Calculated properties

| crystal | symmetry | theory | CBM effective mass [m_e] |
|---|---|---|---|
| ordered Mg<sub>0.2</sub>Cd<sub>0.4</sub>Hg<sub>0.4</sub>S | Imm2 | HSEsol | 0.15 |